Simulation summary

- wurtzite GaN (space group P63mc), Mn on Ga's site next to Si on Ga's site, charge 0, spin 5/2, about Cs symmetry, nucleus: Ga with 4 N at 1.91 to 1.97 Å, 3.19 Å from the atom with the most spin, mean of 2 alike: PBEsol on HSE06 geometries (remark: the isotropic part lacks core polarization) isotropic ⁶⁹Ga hyperfine coupling a 10.8 MHz, axial ⁶⁹Ga hyperfine coupling b (A∥ = a + 2b) 0.69 MHz